According to r2SCAN+U+rVV10, Cl6 Mo1 Na3 [P-31c, No. 163] (remark: the magnetic order is undecided) has a largest atomic moment of 2.17 μB, a magnetisation of 0.14 T and a lead of parallel spins over the best other order of 0.0 meV per magnetic atom.
According to HSEsol, O16 P4 Ru1 Y3 [P1, No. 1] has a largest atomic moment of 3.45 μB, a magnetisation of 0.00 T and a lead of parallel spins over the best other order of -4 meV per magnetic atom.
According to r²SCAN, Ca1 O9 V4 [P4/n, No. 85] has a largest atomic moment of 0.68 μB, a magnetisation of 0.00 T and a lead of parallel spins over the best other order of -6 meV per magnetic atom.
At the r²SCAN level, DyPt3Si2 [Imma] (remark: 4f moments left out; the magnetic order is undecided) shows a largest atomic moment of 0.11 μB, a magnetisation of 0.03 T and a size of the spin polarisation at Fermi level of 7 %.
At the r²SCAN level, Cr1 Fe1 Sb4 [P2/m, No. 10] shows a largest atomic moment of 3.08 μB, a magnetisation of 0.00 T, a size of the spin polarisation at Fermi level of 0.00 % and a lead of parallel spins over the best other order of -50 meV per magnetic atom.
At the r2SCAN+rVV10 level, Ge1 Te3 Zr1 [C2/m, No. 12] shows a largest atomic moment of 0.27 μB, a magnetisation of 0.00 T, a size of the spin polarisation at Fermi level of 0.00 % and a lead of parallel spins over the best other order of -12 meV per magnetic atom.
At the r²SCAN level, Al1 Pt3 U2 [P6_3/mmc, No. 194] shows a largest atomic moment of 2.01 μB, a magnetisation of 0.00 T, a size of the spin polarisation at Fermi level of 0.00 % and a lead of parallel spins over the best other order of -99 meV per magnetic atom.
According to r²SCAN, Co3GaGe2 [P6/mmm] has a largest atomic moment of 0.92 μB, a magnetisation of 0.00 T, a size of the spin polarisation at Fermi level of 0.00 % and a lead of parallel spins over the best other order of -19 meV per magnetic atom.
At the r2SCAN+U level, Nb1 O4 V1 [P2_1/c, No. 14] shows a largest atomic moment of 1.46 μB and a magnetisation of 0.00 T.
At the r²SCAN level, Y16TiRh15 [Fm-3m] (remark: the magnetic order is undecided) shows a largest atomic moment of 1.92 μB, a magnetisation of 0.06 T, a size of the spin polarisation at Fermi level of 7 % and a lead of parallel spins over the best other order of -1 meV per magnetic atom.
At the r²SCAN level, Ag1 Co1 Hf4 [F-43m, No. 216] (remark: the magnetic order is undecided) shows a largest atomic moment of 0.08 μB, a magnetisation of 0.02 T, a size of the spin polarisation at Fermi level of 24 % and a lead of parallel spins over the best other order of 1 meV per magnetic atom.
According to r²SCAN, Nd2 Sc1 Si2 [P4/mbm, No. 127] (remark: 4f moments left out) has a largest atomic moment of 0.15 μB, a magnetisation of 0.04 T, a size of the spin polarisation at Fermi level of 13 % and a lead of parallel spins over the best other order of 5 meV per magnetic atom.
At the r²SCAN level, Co5 Mn1 [P-62m, No. 189] shows a largest atomic moment of 3.39 μB, a magnetisation of 2.16 T, a size of the spin polarisation at Fermi level of 60 % and a lead of parallel spins over the best other order of 35 meV per magnetic atom.
According to r²SCAN, Ge1 Hf1 Ti2 [P4_2/n, No. 86] has a largest atomic moment of 0.73 μB, a magnetisation of 0.00 T, a size of the spin polarisation at Fermi level of 0.00 % and a lead of parallel spins over the best other order of -40 meV per magnetic atom.
At the r²SCAN level, Ag7 Cr8 Na1 S32 Zr8 [Fmm2, No. 42] shows a largest atomic moment of 2.79 μB, a magnetisation of 0.00 T and a lead of parallel spins over the best other order of -8 meV per magnetic atom.
At the r²SCAN level, Fe6 Ga6 Ti1 [Immm, No. 71] shows a largest atomic moment of 2.50 μB, a magnetisation of 0.90 T, a size of the spin polarisation at Fermi level of 37 % and a lead of parallel spins over the best other order of 24 meV per magnetic atom.
At the r2SCAN+rVV10 level, C3 Cr2 Hf2 [C2/m, No. 12] shows a largest atomic moment of 1.19 μB, a magnetisation of 0.00 T, a size of the spin polarisation at Fermi level of 0.00 % and a lead of parallel spins over the best other order of -24 meV per magnetic atom.
According to r²SCAN, Li2 O3 Ru1 [C2/m, No. 12] (remark: the magnetic order is undecided) has a largest atomic moment of 0.58 μB, a magnetisation of 0.00 T, a size of the spin polarisation at Fermi level of 0.00 % and a lead of parallel spins over the best other order of -1 meV per magnetic atom.
According to r2SCANh, Be8 Ir1 S16 Zn7 [P1, No. 1] has a largest atomic moment of 1.37 μB, a magnetisation of 0.00 T and a lead of parallel spins over the best other order of -2 meV per magnetic atom.
According to r²SCAN, B2 Gd1 [P6/mmm, No. 191] has a largest atomic moment of 7.09 μB, a magnetisation of 2.31 T, a size of the spin polarisation at Fermi level of 37 % and a lead of parallel spins over the best other order of 17 meV per magnetic atom.
According to PBEsol, Ga2Al3O8 [C2/m] has a largest atomic moment of 0.16 μB, a magnetisation of 0.09 T, a size of the spin polarisation at Fermi level of 96 % and a lead of parallel spins over the best other order of 6 meV per magnetic atom.
According to r²SCAN, Fe5 Zn3 [Cmmm, No. 65] (remark: the magnetic order is undecided) has a largest atomic moment of 2.85 μB, a magnetisation of 1.57 T, a size of the spin polarisation at Fermi level of 42 % and a lead of parallel spins over the best other order of 0.0 meV per magnetic atom.
According to r²SCAN, Cr3 Si3 V2 [Ibam, No. 72] has a largest atomic moment of 2.25 μB, a magnetisation of 0.00 T, a size of the spin polarisation at Fermi level of 0.00 % and a lead of parallel spins over the best other order of -52 meV per magnetic atom.
At the r²SCAN level, 1212-type TlSr2YCu2O7 shows a largest atomic moment of 0.49 μB, a magnetisation of 0.00 T and a lead of parallel spins over the best other order of -60 meV per magnetic atom.